Calculations on the (11-20) surface of Mn6CN2 (P-31m) (4.7 Å film) with hybrid DFT (HSE06) (remark: doubtful: it includes the strain energy of another functional's geometry) yield an E_surf of 1.3 J/m2. Calculations on a (001)-oriented surface of V2Ni3 (Cmcm, no. 63) (slab thickness = 4.1 Å) with PBEsol+SOC yield a net spin moment of 0.2 μB per atom. With hybrid DFT (HSE06), we obtain for a (100)-oriented surface of Sc2Zn (I4/mmm, no. 139) (slab thickness = 8.1 Å) a D(E) averaged from about 0.2 eV below to about 0.2 eV above E_F of 0.707 states/eV per atom. With DFT (r2SCAN), we obtain for a (100)-oriented surface of ScNiC2 (P4/nmm, no. 129) (slab thickness = 8.3 Å) an E_surf of 2.2 J/m2. Calculations on a (100)-oriented surface of Sc2RuZn4 (P4/nmm, no. 129) (slab thickness = 10.0 Å) with DFT (r2SCAN) yield a D(E) averaged from about 0.2 eV below to about 0.2 eV above E_F of 0.324 states/eV per atom. With DFT (PBEsol), we obtain for a (100)-oriented surface of BaH2TeO2F4 (Pmn21, no. 31) (slab thickness = 12.3 Å) an IP of 7.0 eV. Calculations on Cd substituting for Fe in MgFe2O4 (P2/m) (1 in 8) with DFT (r2SCAN) (remark: doubtful: it includes the strain energy of another functional's geometry) yield a ΔE_sub of 2.6 eV. With DFT (r2SCAN), we obtain for Sn substituting for In (site 1 of 7) in In7N2PAs4 (Imm2) (7.14% Sn) a calculated gap between the highest occupied and lowest unoccupied levels of 0.000 eV. With SG4, we obtain for the (001) surface of Nb3WMo2 (Imma) (6.8 Å film) a D(E) averaged from about 0.2 eV below to about 0.2 eV above E_F of 1.107 states/eV per atom. With HSEsol+SOC, we obtain for a (100)-oriented surface of MgCd2S3 (Cmc21, no. 36) (slab thickness = 6.1 Å) an IP of 6.9 eV. With DFT (PBEsol), we obtain for a neutral gallium interstitial in InGa3Al2N6 (C222, no. 21) (24-atom supercell, referenced to the pure elements) an energy of formation of 7.4 eV. With DFT (PBEsol), we obtain for a neutral titanium-on-molybdenum antisite in Ti3MoSi4 (Cmc21, no. 36) (cell size N_atoms = 32) a D(E) averaged from about 0.4 eV below to about 0.4 eV above E_F of 0.540 states/eV per atom.